Crystal; Space group; System; Method; Remark; Result
FePt4; I4/m; (110) surface, 13.0 Å film; HISS; doubtful: the cells may be in different spin or electronic states, so their differences needn't come from the stated change; "DOS near E_F (about ±0.2 eV) 0.355 states/eV per atom; spin polarization around the Fermi energy -27.31 %; largest single-site spin moment (m_max) 3.833 μ_B"
(0001) PPt6Y2 surface; R-3m, rhombohedral; film thickness 11.3 Å; r2SCAN+SOC; -; DOS near E_F (about ±0.2 eV) 0.236 states/eV per atom
(10-10) Ag2In4LaPd surface; R-3m, rhombohedral; film thickness 5.4 Å; DFT (PBEsol); -; DOS near E_F (about ±0.2 eV) 0.594 states/eV per atom
(010) Au9Ca3Sn2 surface; C2/m, monoclinic; film thickness 10.4 Å; HSE06 hybrid DFT; doubtful; DOS near E_F (about ±0.2 eV) 0.322 states/eV per atom
(110) CuNiTe surface; F-43m, cubic; film thickness 10.2 Å; r2SCAN meta-GGA; -; DOS near E_F (about ±0.2 eV) 0.478 states/eV per atom
Zr6MoAg; C2/m; -; DFT (PBEsol); doubtful: it relaxed to a cell whose proportions differ from the given one's by over 8%; "DOS near E_F (about ±0.2 eV) 1.017 states/eV per atom; VRH shear modulus G 42.18 GPa; polycrystalline Young's modulus (Hill) 112.7 GPa; elastic tensor component C11 168.4 GPa; elastic tensor component C12 85.09 GPa; elastic tensor component C13 95.18 GPa"
(101) La4NiPd surface; P4/mcc, tetragonal; film thickness 9.5 Å; DFT (PBEsol); -; DOS near E_F (about ±0.2 eV) 1.289 states/eV per atom
WPt2; Cmcm; (001) surface, 11.3 Å film; HSE03; -; DOS near E_F (about ±0.2 eV) 0.393 states/eV per atom
(100) CoSnZn surface; Ama2, orthorhombic; film thickness 10.3 Å; r2SCAN meta-GGA; -; DOS near E_F (about ±0.2 eV) 0.606 states/eV per atom
BaPd2Al5; Immm; -; HSEsol; -; DOS near E_F (about ±0.2 eV) 0.277 states/eV per atom
(100) Pd5Pt surface; C2/m, monoclinic; film thickness 4.5 Å; r2SCAN+SOC; -; DOS near E_F (about ±0.2 eV) 1.951 states/eV per atom
(001) rutile-type palladium difluoride surface; P4_2/mnm, tetragonal; film thickness 8.7 Å; DFT (PBEsol); -; DOS near E_F (about ±0.2 eV) 0.824 states/eV per atom
(010) C3Ti2Zr2 surface; C2/m, monoclinic; film thickness 4.8 Å; DFT (PBEsol); -; DOS near E_F (about ±0.2 eV) 0.644 states/eV per atom
(11-20) CGaTi2 surface; R3m, rhombohedral; film thickness 9.1 Å; optB88-vdW; -; DOS near E_F (about ±0.2 eV) 0.741 states/eV per atom
Ba8AuIn2; C2/m; (001) surface, 15.1 Å film; DFT (PBEsol); -; DOS near E_F (about ±0.2 eV) 1.212 states/eV per atom
(110) Co3Ir4Ru surface; P4/mmm, tetragonal; film thickness 3.7 Å; r2SCAN+rVV10; -; "DOS near E_F (about ±0.2 eV) 0.849 states/eV per atom; spin polarization around the Fermi energy 5.16 %; largest single-site spin moment (m_max) 2.133 μ_B"
(110) IrMoTaTi surface; F-43m, cubic; film thickness 4.4 Å; DFT (PBEsol); -; DOS near E_F (about ±0.2 eV) 0.871 states/eV per atom
AuBi2Sb; R-3m; (10-10) surface, 6.2 Å film; HISS; -; DOS near E_F (about ±0.2 eV) 0.243 states/eV per atom
GaLa2Ni2; C2/c, monoclinic; -; DFT (PBEsol); -; DOS near E_F (about ±0.2 eV) 0.701 states/eV per atom
Nb3Ru; Cmcm, orthorhombic; -; HSE06 hybrid DFT; -; DOS near E_F (about ±0.2 eV) 0.448 states/eV per atom
(100) NiP2Y surface; I-4m2, tetragonal; film thickness 5.7 Å; OFR2; -; DOS near E_F (about ±0.2 eV) 0.576 states/eV per atom
Mg3PdZn; -; (110)-cut slab, slab thickness of about 9 Å, surface indexed in the ordered cell; DFT-LDA; -; DOS near E_F (about ±0.2 eV) 0.392 states/eV per atom
(100) Co3Ta surface; I4/mmm, tetragonal; film thickness 3.6 Å; HSE06 hybrid DFT; -; "DOS near E_F (about ±0.2 eV) 0.233 states/eV per atom; spin polarization around the Fermi energy 35.75 %; largest single-site spin moment (m_max) 1.946 μ_B"
Mg3Sc4Al; P4/mmm; (110) surface, 7.4 Å film; r2SCAN meta-GGA; -; DOS near E_F (about ±0.2 eV) 1.205 states/eV per atom
LaPd2GaGe; P4/nmm; -; DFT (PBEsol); -; "DOS near E_F (about ±0.2 eV) 0.639 states/eV per atom; VRH shear modulus G 28.66 GPa; polycrystalline Young's modulus (Hill) 79.53 GPa; elastic tensor component C11 162.5 GPa; elastic tensor component C12 72.69 GPa; elastic tensor component C13 112.3 GPa"
(11-20) Al4Ge2RhY surface; R-3m, rhombohedral; film thickness 6.1 Å; optB88-vdW; -; DOS near E_F (about ±0.2 eV) 0.430 states/eV per atom
HfSb2; I4/mcm; (101) surface, 11.3 Å film; DFT (PBEsol); -; DOS near E_F (about ±0.2 eV) 0.549 states/eV per atom
As2LaMg2; -; (10-11)-cut slab, around 10 Å in thickness, indices relative to the ordered structure's axes, outermost As exchanged for Bi; HSE06 hybrid DFT; -; DOS near E_F (about ±0.2 eV) 0.481 states/eV per atom
SnZr2; -; (100)-cut slab, thickness ≈ 8 Å, Ge substituted for the outermost Sn; r2SCAN meta-GGA; -; DOS near E_F (about ±0.2 eV) 1.121 states/eV per atom
PtNi5; P4/mmm; (110) surface, 7.3 Å film; DFT (PBEsol); -; "DOS near E_F (about ±0.2 eV) 1.723 states/eV per atom; spin polarization around the Fermi energy -73.75 %; largest single-site spin moment (m_max) 0.745 μ_B"
TbPtSb; F-43m; -; DFT (PBEsol); -; "DOS near E_F (about ±0.2 eV) 2.683 states/eV per atom; mean magnitude of the group velocity on the Fermi surface 0.335 10⁵ m/s; spin polarization around the Fermi energy -98.34 %; largest single-site spin moment (m_max) 5.918 μ_B"
(010) IrTi4Zr surface; C2/m, monoclinic; film thickness 4.5 Å; SG4; -; DOS near E_F (about ±0.2 eV) 1.517 states/eV per atom